Calculated properties

According to PBEsol+DMFT, Hf2TiS2Se4 in C2/m has a largest paramagnetic-state d-shell local moment at long times of 0.015 Bohr magnetons and a maximum instantaneous local moment of a d shell of 1.445 Bohr magnetons. At the PBEsol+DMFT level, MoAl in P4/mmm shows a largest paramagnetic-state d-shell local moment at long times of 0.124 Bohr magnetons, a maximum instantaneous local moment of a d shell of 1.730 Bohr magnetons and a QP mass enhancement of 1.123. According to PBEsol+DMFT, V6N in No. 162 (on the lattice of Mn6N) has a largest paramagnetic-state d-shell local moment at long times of 0.201 Bohr magnetons, a maximum instantaneous local moment of a d shell of 1.818 Bohr magnetons and a QP mass enhancement of 1.268. At the PBEsol+DMFT level, Ti2CN in No. 51 shows a largest paramagnetic-state d-shell local moment at long times of 0.094 Bohr magnetons, a maximum instantaneous local moment of a d shell of 1.507 Bohr magnetons and a QP mass enhancement of 1.106. According to PBEsol+DMFT, SrMoAsO6 in No. 149 has a largest paramagnetic-state d-shell local moment at long times of 0.646 Bohr magnetons and a maximum instantaneous local moment of a d shell of 1.618 Bohr magnetons. According to PBEsol+DMFT, nickel metasilicate in No. 148 has a largest paramagnetic-state d-shell local moment at long times of 1.883 Bohr magnetons and a maximum instantaneous local moment of a d shell of 1.913 Bohr magnetons. According to PBEsol+DMFT, LiNbSe3 in R3c has a largest paramagnetic-state d-shell local moment at long times of 0.027 Bohr magnetons and a maximum instantaneous local moment of a d shell of 1.680 Bohr magnetons. At the PBEsol+DMFT level, BaRuGa3 in No. 107 shows a largest paramagnetic-state d-shell local moment at long times of 0.099 Bohr magnetons, a maximum instantaneous local moment of a d shell of 1.442 Bohr magnetons and a QP mass enhancement of 1.051. According to PBEsol+DMFT, La2RuP in No. 38 has a largest paramagnetic-state d-shell local moment at long times of 0.101 Bohr magnetons, a maximum instantaneous local moment of a d shell of 1.503 Bohr magnetons and a QP mass enhancement of 1.063. At the PBEsol+DMFT level, FeRhF6 in R-3 shows a largest paramagnetic-state d-shell local moment at long times of 4.818 Bohr magnetons and a maximum instantaneous local moment of a d shell of 4.836 Bohr magnetons. At the PBEsol+DMFT level, Ta3Nb3CN2 in No. 156 shows a largest paramagnetic-state d-shell local moment at long times of 0.046 Bohr magnetons, a maximum instantaneous local moment of a d shell of 1.688 Bohr magnetons and a QP mass enhancement of 1.050. According to PBEsol+DMFT, Mn3Pt2 in No. 123 (remark: not the ground state) has a largest paramagnetic-state d-shell local moment at long times of 3.851 Bohr magnetons and a maximum instantaneous local moment of a d shell of 3.967 Bohr magnetons. According to PBEsol+DMFT, Ti2AgGa in No. 225 has a largest paramagnetic-state d-shell local moment at long times of 0.329 Bohr magnetons, a maximum instantaneous local moment of a d shell of 1.695 Bohr magnetons and a QP mass enhancement of 1.403. According to PBEsol+DMFT, MgRh2AgB in No. 123 has a largest paramagnetic-state d-shell local moment at long times of 0.011 Bohr magnetons, a maximum instantaneous local moment of a d shell of 1.125 Bohr magnetons and a QP mass enhancement of 1.082. According to PBEsol+DMFT, beta-molybdenum digermanide has a largest paramagnetic-state d-shell local moment at long times of 0.000 Bohr magnetons, a maximum instantaneous local moment of a d shell of 1.711 Bohr magnetons and a QP mass enhancement of 1.067. At the PBEsol+DMFT level, W2Ti2S7Se in No. 156 shows a largest paramagnetic-state d-shell local moment at long times of 0.104 Bohr magnetons, a maximum instantaneous local moment of a d shell of 1.494 Bohr magnetons and a QP mass enhancement of 1.076.